Computed values

| compound | space group | system | theory | volume [Å³/atom] |
|---|---|---|---|---|
| Ag5PO4F2 | Amm2 | ε_[100] = +1.5%, uniaxial | r2SCAN | 14 |
| Al2Ir | Fm-3m | ε_[111] = -1%, uniaxial | LDA | 16 |